crystal & system & theory & remark & result \\
\hline
a-Al2O3 with a surface OH coverage of 7.2 per nm² & reaction [C5H7O2]* + Ru(tmm)(CO)3 → [C5H7O2]Ru(tmm)(CO)2* + CO (Ru(tmm)(CO)3 = tricarbonyl(trimethylenemethane)ruthenium) at a full inhibitor layer of acetylacetone (enol) (bound by Hacac + OH* → C5H7O2* + H2O; 3.6 per nm²), supercell area of 1.11 nm² & ωB97M-V//r2SCAN+rVV10 & not checked against measurements; one patch of a glass that a learned potential made; the slab has a lower form & ΔE, separated reactants → adsorbed products 0.76 eV; overall energy change of reaction from isolated reactants to isolated products 0.78 eV \\
a-SiO2 with a surface OH coverage of 4.1 per nm² & reaction O-[C3H9Si]* + AlCl3 → O-AlCl2* + [C3H9Si]Cl at a full inhibitor layer of (dimethylamino)trimethylsilane (bound by SiMe3(NMe2) + H* → SiC3H9* + C2H7N; 2.8 per nm²), 10 Pa gas pressure, 1.45 nm² cell & transition-state theory on rev-vdW-DF2//r2SCAN+rVV10 & not checked against measurements; one patch of a glass that a learned potential made; the slab has a lower form; with estimated vibrations & activation energy of the reaction from the adsorbed state, from the local Arrhenius slope at 250 °C 1.21 eV; decadic logarithm of the rate coefficient in s⁻¹ for reaction out of the adsorbed state at 250 °C 1.0; base-10 logarithm of the reverse rate coefficient in s⁻¹ at 250 °C 6.3; log10 γ (γ = reaction probability per collision) at 250 °C -9.9 \\